- ZnHgSe2 (P3m1): PET-OMat-S (machine-learned potential) mean atomic volume 27 A^3/atom